Computed values

DD-PBE0 on HSE06 geometries gives the Y_Hf–Nb_Hf pair in monoclinic hafnium(IV) oxide (charge state +1, total spin 1/2, approximate point group C1) a summed spin population Σρ(Hf) of -0.03 electrons, a summed spin population Σρ(Nb) of 0.00 electrons, a summed spin population Σρ(O) of 1.04 electrons and a summed spin population Σρ(Y) of 0.00 electrons.